Calculated properties

PBE0 run on monoclinic zirconia, nearest-neighbor Ta(Zr)–Mg(Zr) pair finished: pairing energy (positive if bound) for Mg(Zr)′′ + Ta(Zr)^{•} ⇌ (Mg(Zr)–Ta(Zr))′ = 0.51 eV, pairing energy (positive if bound) for Mg(Zr)′′ + Ta(Zr)^{×} ⇌ (Mg(Zr)–Ta(Zr))′′ = 0.11 eV
HSE06 run on hexagonal La2O3 (P-3m1), Sr on La's site next to a vacancy of La (remark: the host may rearrange around Sr_La–v_La(0); the host may rearrange around v_La(0)) finished: pairing energy (positive if bound) for neutral defects = 1.20 eV
HSE06 run on rhombohedral perovskite lanthanum aluminate, nearest-neighbor Si(Al)–Hf(Al) pair finished: pairing energy (positive if bound) for Hf(Al)^{•} + Si(Al)^{•} ⇌ (Hf(Al)–Si(Al))^{••} = -0.03 eV
HSE06 run on beta-silicon nitride, nearest-neighbor v(N)–C(N) pair finished: pairing energy (positive if bound) for EF at the VBM = -0.86 eV, pairing energy (positive if bound) for EF at midgap = 1.19 eV, pairing energy (positive if bound) for EF at the CBM = -1.13 eV, pairing energy (positive if bound) for neutral defects = 2.02 eV
HSE06 run on β-gallium oxide, nearest-neighbor Mg(Ga)–Be(Ga) pair finished: pairing energy (positive if bound) for Be(Ga)^{×} + Mg(Ga)^{×} ⇌ (Be(Ga)–Mg(Ga))^{×} = 0.70 eV, pairing energy (positive if bound) for Be(Ga)^{×} + Mg(Ga)′ ⇌ (Be(Ga)–Mg(Ga))′ = 0.05 eV, pairing energy (positive if bound) for Be(Ga)′ + Mg(Ga)′ ⇌ (Be(Ga)–Mg(Ga))′′ = -0.37 eV
r²SCAN run on wurtzite beryllium oxide (No. 186), nearest-neighbor Li(Be)–F(O) pair finished: pairing energy (positive if bound) for F(O)^{•} + Li(Be)^{×} ⇌ (F(O)–Li(Be))^{•} = 0.68 eV, pairing energy (positive if bound) for F(O)^{•} + Li(Be)′ ⇌ (F(O)–Li(Be))^{×} = 1.24 eV, pairing energy (positive if bound) for F(O)′ + Li(Be)′ ⇌ (F(O)–Li(Be))′′ = -0.23 eV
HSE06 run on α-quartz silica, nearest-neighbor v(Si)–S(O) pair finished: pairing energy (positive if bound) for EF at midgap = 6.76 eV, pairing energy (positive if bound) for neutral defects = 6.76 eV
HSE06 run on ferroelectric orthorhombic hafnium oxide, nearest-neighbor Zr(Hf)–Al(Hf) pair (remark: the host may rearrange around Al_Hf(+1)) finished: pairing energy (positive if bound) for Al(Hf)^{•} + Zr(Hf)^{×} ⇌ (Al(Hf)–Zr(Hf))^{•} = 0.01 eV
HSE06 run on silicon, nearest-neighbor Cl(i)–C(Si) pair finished: pairing energy (positive if bound) for C(Si)^{×} + Cl(i)^{•} ⇌ (C(Si)–Cl(i))^{•} = 0.40 eV, pairing energy (positive if bound) for C(Si)^{×} + Cl(i)^{×} + e⁻ ⇌ (C(Si)–Cl(i))′ = 0.56 eV
r²SCAN run on gallium nitride, nearest-neighbor F(i)–Be(Ga) pair (remark: Be_Ga–F_i can rearrange into a lower defect; F_i can rearrange into a lower defect) finished: pairing energy (positive if bound) for Be(Ga)′ + F(i)^{•} ⇌ (Be(Ga)–F(i))^{×} = 1.78 eV, pairing energy (positive if bound) for Be(Ga)′ + F(i)^{×} ⇌ (Be(Ga)–F(i))′ = 0.92 eV, pairing energy (positive if bound) for Be(Ga)′ + F(i)′ ⇌ (Be(Ga)–F(i))′′ = -0.61 eV
r²SCAN run on cubic indium oxide, nearest-neighbor Zr(In)–Mg(In) pair finished: pairing energy (positive if bound) for Mg(In)^{×} + Zr(In)^{•} ⇌ (Mg(In)–Zr(In))^{•} = 0.20 eV, pairing energy (positive if bound) for Mg(In)′ + Zr(In)^{•} ⇌ (Mg(In)–Zr(In))^{×} = 0.48 eV
HSE06 run on BN (F-43m), Be on B's site next to C on B's site finished: pairing energy (positive if bound) for EF at the VBM = 0.82 eV, pairing energy (positive if bound) for EF at midgap = 0.82 eV, pairing energy (positive if bound) for EF at the CBM = -0.20 eV, pairing energy (positive if bound) for neutral defects = 6.10 eV
HSE06 run on germanium, nearest-neighbor Si(Ge)–B(Ge) pair finished: pairing energy (positive if bound) for B(Ge)′ + Si(Ge)^{×} ⇌ (B(Ge)–Si(Ge))′ = 0.02 eV
HSE06 run on HfSiO4 (I41/amd), Si on Hf's site next to a vacancy of Hf (remark: the host may rearrange around Si_Hf–v_Hf(+3); the host may rearrange around Si_Hf(+2); the host may rearrange around v_Hf(+2)) finished: pairing energy (positive if bound) for EF at the VBM = 1.32 eV
HSE06 run on aluminum nitride, nearest-neighbor Li(Al)–Li(Al) pair (remark: the host may rearrange around Li_Al–Li_Al(0); Li_Al–Li_Al can rearrange into a lower defect) finished: pairing energy (positive if bound) for Li(Al)^{×} + Li(Al)^{×} ⇌ (Li(Al)–Li(Al))^{×} = 1.01 eV
r²SCAN run on zinc blende boron arsenide, nearest-neighbor v(As)–Si(As) pair (remark: Si_As–v_As(0) can rearrange into a lower defect; v_As(+1) can rearrange into a lower defect) finished: pairing energy (positive if bound) for Si(As)′ + v(As)^{•} ⇌ (Si(As)–v(As))^{×} = 0.45 eV